## LiWO3(OH)·H2O in Pc, monoclinic
r2SCAN+rVV10 results
density: 4.51 g/cm³
energy above competing phases: 37 meV/atom
cohesive energy: 4.89 eV/atom

## α-cesium orthomolybdate
r2SCAN+rVV10 results
density: 4.53 g/cm³
energy above competing phases: -153 meV/atom
cohesive energy: 5.03 eV/atom
observed: density = 4.36 g/cm³ (orthorhombic, ceramic, 298 K, theoretical density from X-ray lattice parameters, powder XRD)

## H3F6N in P2_1, monoclinic
r2SCAN+D3 results
density: 1.87 g/cm³
energy above competing phases: 9 meV/atom

## YPd2Be3 intermetallic in Amm2, orthorhombic
r2SCAN meta-GGA results
density: 6.49 g/cm³
states at Fermi level: 0.461 per eV per atom

## SrTa2V2O11 in Cm
r2SCAN meta-GGA results
density: 5.09 g/cm³
energy above competing phases: -4 meV/atom
cohesive energy: 6.61 eV/atom

## Th3Cu2P2O4 in I4/mmm, tetragonal
r2SCAN meta-GGA results
density: 9.28 g/cm³
energy above competing phases: 4 meV/atom
cohesive energy: 6.70 eV/atom
states at Fermi level: 0.01 per eV per atom

## PbFCl-type barium hydride chloride
r2SCAN meta-GGA results
density: 4.12 g/cm³
energy above competing phases: -42 meV/atom
cohesive energy: 3.75 eV/atom
observed: density = 4.15 g/cm³ (PbFCl type)

## Na7H2P3O12 in Pmn2_1, orthorhombic
DFT (PBEsol) results
density: 2.35 g/cm³

## BaC8 in P6/mmm
r2SCAN meta-GGA results
density: 3.44 g/cm³
cohesive energy: 7.10 eV/atom
states at Fermi level: 0.212 per eV per atom

## Na2LiF3 in P-3m1
DFT (PBEsol) results
density: 2.79 g/cm³

## Zr2B2N in R-3m
r2SCAN meta-GGA results
density: 6.57 g/cm³
energy above competing phases: 44 meV/atom
cohesive energy: 7.08 eV/atom
states at Fermi level: 0.22 per eV per atom

## ScMgPtGa intermetallic in F-43m, cubic
DFT (PBE) results
density: 8.21 g/cm³
energy above competing phases: 123 meV/atom
cohesive energy: 4.15 eV/atom
states at Fermi level: 0.06 per eV per atom

## KLi2AlF6 in Imm2
r2SCAN+rVV10 results
density: 2.61 g/cm³
energy above competing phases: 48 meV/atom
cohesive energy: 4.80 eV/atom

## dibarium nitride (Ba2N) in R-3m, rhombohedral
DFT (PBEsol) results
density: 4.80 g/cm³
states at Fermi level: 0.80 per eV per atom

## YPt2In intermetallic in Fm-3m, cubic
r2SCAN meta-GGA results
density: 12.76 g/cm³
energy above competing phases: 84 meV/atom
cohesive energy: 5.45 eV/atom
states at Fermi level: 0.41 per eV per atom

## ScTiMo2C4 in Pnnm
r2SCAN meta-GGA results
density: 6.55 g/cm³
energy above competing phases: 6 meV/atom
cohesive energy: 6.84 eV/atom
states at Fermi level: 0.50 per eV per atom

## Zr3Nb2Si3C in Pc
r2SCAN meta-GGA results
density: 6.23 g/cm³
energy above competing phases: 267 meV/atom
cohesive energy: 6.40 eV/atom
states at Fermi level: 0.32 per eV per atom

## matlockite lead chloride fluoride
r2SCAN meta-GGA results
density: 7.09 g/cm³
energy above competing phases: -42 meV/atom
cohesive energy: 3.70 eV/atom
observed: density = 7.05 g/cm³ (matlockite)

## KGeF5 in P212121
r2SCAN meta-GGA results
density: 3.46 g/cm³
energy above competing phases: -31 meV/atom
cohesive energy: 4.17 eV/atom

## calcium thiocyanate (Ca(SCN)2) in C2/m, monoclinic
r2SCAN meta-GGA results
density: 2.02 g/cm³
energy above competing phases: 238 meV/atom
cohesive energy: 5.15 eV/atom

## thallium indium chloride (Tl3InCl4) in P4mm, tetragonal
r2SCAN+rVV10 results
density: 6.55 g/cm³
energy above competing phases: 20 meV/atom
cohesive energy: 3.02 eV/atom

## lithium beryllium bromide (LiBeBr3) in C222_1, orthorhombic
r2SCAN+rVV10 results
density: 3.40 g/cm³
energy above competing phases: 17 meV/atom
cohesive energy: 3.36 eV/atom

## TlCuPdSe5 in P21/m
r2SCAN meta-GGA results
density: 6.45 g/cm³
energy above competing phases: -3 meV/atom
cohesive energy: 3.12 eV/atom

## NbSeCl in P6_3mc, hexagonal
r2SCAN+D4 results
density: 5.40 g/cm³
energy above competing phases: 25 meV/atom